Computed values

| Formula | Space group | Functional | Calculated band gap [eV] |
|---|---|---|---|
| Ir2LiGe2 | I4/mmm, No. 139 | PBEsol | 0.00 |